DFT-r2SCAN gives Ag2MgGeO4 (I-4, #82) a dominant Raman mode frequency of 403 1/cm, an area % of the strongest Raman peak of 40, a Raman scattering efficiency S of the strongest mode of 250 ×10⁻⁹ per cm per sr, a Raman scattering efficiency dS/dΩ summed over all modes of 640 ×10⁻⁹ per cm per sr and an average high-frequency dielectric constant ε∞ of 4.13.

DFT-r2SCAN gives NiAs-type NbS (P63/mmc, #194) a dominant Raman mode frequency of 309 1/cm.

DFT-r2SCAN predicts that CaHfO3 (P4mm) has a dominant Raman mode frequency of 76 1/cm, an area % of the strongest Raman peak of 46, a Raman scattering efficiency S of the strongest mode of 260 ×10⁻⁹ per cm per sr, a Raman scattering efficiency dS/dΩ summed over all modes of 570 ×10⁻⁹ per cm per sr and an average high-frequency dielectric constant ε∞ of 3.88.

DFT-r2SCAN predicts that CaAl12O19 (P63mc) has a dominant Raman mode frequency of 114 1/cm, an area % of the strongest Raman peak of 16, a Raman scattering efficiency S of the strongest mode of 5.9 ×10⁻⁹ per cm per sr, a Raman scattering efficiency dS/dΩ summed over all modes of 38 ×10⁻⁹ per cm per sr and an average high-frequency dielectric constant ε∞ of 3.08.